{"compound": "tetragonal BaZn2Ga6", "space_group": "P4/mmm", "method": "DFT-HSE06", "remark": "doubtful", "DOS within ~0.4 eV of EF [states/eV per atom]": 0.307}